GaInTe2 [I222] by PET-OMat-S (machine-learned potential) => volume 31 Å³/atom